Computed values

trigonal Hg₃SSeTe (No. 156)
functional: PET-OMat-S (machine-learned potential)
formation energy: -0.1 eV per atom

orthorhombic Sc₃Fe₂AlO₉ (No. 65)
functional: PBEsol
formation energy: -2.3 eV per atom